Computed values

Compound  Space group  Case  Theory  Result
Mo  Im-3m  randomly placed Pt atoms on Mo sites, 3.0 per 100 lattice sites  DFT-PBEsol  shortest Pt–Pt distance 2.86 Å; closest Pt···Mo contact 2.65 Å; shortest Mo–Mo distance 2.59 Å
W  Im-3m  randomly placed Pt atoms on W sites, 12.0 per 100 lattice sites  DFT-PBEsol  shortest Pt–Pt distance 2.68 Å; closest Pt···W contact 2.56 Å; shortest W–W distance 2.58 Å